{"formula": "SiC2N4", "sg": "Pn-3m", "case": "Ga substitutional on Si, substituted fraction x = 1/8", "xc": "TM", "net spin moment of the cell [μB]": 0.999, "largest spin moment on one atom [μB]": 0.054}
{"formula": "TaAu4", "sg": "C2/m", "xc": "r2SCAN+SOC", "density of states within about 0.4 eV of the Fermi level [states/eV per atom]": 0.603}
{"formula": "RbCrSe2", "sg": "R-3m", "case": "(11-20) surface, 7.6 Å film", "xc": "DFT (r2SCAN)", "surface energy [J/m²]": 0.47}
{"formula": "chalcostibite CuSbS2", "sg": "Pnma", "case": "Hf substitutional on Sb, substituted fraction x = 1/8", "xc": "hybrid DFT (HSE06)", "calculated widest gap near the Fermi level [eV]": 0.806, "calculated gap between filled and empty levels [eV]": 0.000, "measured": "CuSbS2 (Pnma): band gap = 1.5 eV (direct, p-type)"}